DFT results

r²SCAN run on monoclinic AlGa₂In₃P₆(100) surface [No. 5], 18.0 Å thick film finished: electron affinity χ = 4.01 eV
PBEsol run on trigonal AsGaInN(112̄0) surface [No. 156], 7.5 Å thick film finished: electron affinity χ = 4.53 eV
HSE06@PBE run on rhombohedral BiTe₃Y [No. 160], freestanding sheet, 1L (remark: doubtful) finished: electron affinity χ = 4.52 eV
HSEsol run on herzenbergite (SSn), (010) facet, 8.0 Å thick film finished: electron affinity χ = 3.97 eV; vs observed: SSn (Pnma): electron affinity 3.65 eV (single crystal, 300 K, XPS and IPES)